When orthorhombic (SF3)(BF4) (space group Pnma, orthorhombic) (element: S) is calculated with BSE on r2SCAN, the energy of the first S K-edge peak below the conduction band minimum (BSE) is 7.6 eV and the linear dichroism at the S 1s absorption edge is 2.03 Mb.